{"formula": "rhombohedral GaBAs2", "sg": "#160", "xc": "DFT-PBE", "mean atomic volume [Å^3/atom]": 18.8}
{"formula": "tetragonal MnNiO2", "sg": "#141", "xc": "DFT-PBE", "mean atomic volume [Å^3/atom]": 10.1}
{"formula": "tetragonal Mn3NiP", "sg": "#123", "xc": "DFT-PBE", "remark": "not the ground state", "mean atomic volume [Å^3/atom]": 15.7}
{"formula": "hexagonal Hf3Cr2Al3", "sg": "#193", "xc": "DFT-PBEsol", "mean atomic volume [Å^3/atom]": 16.4}